First-principles data

We ran DFT (r2SCAN) on monoclinic As in C2/m and found that its energy of formation is 0.02 eV per atom. Experimentally, As (γ yellow) has a formation enthalpy of 3.53 kcal/mol (298 K).
When tetragonal AlCrSi₂ in P4₂/mnm is calculated with DFT (r2SCAN), the energy of formation is 0.01 eV per atom.
We ran DFT (r2SCAN) on cubic RhZrAs in F-43m and found that its theoretical band gap is 1.47 eV.
When orthorhombic GaScBa₂Te₅ in Cmc2₁ is calculated with r²SCAN+rVV10, the energy of formation is -1.47 eV per atom.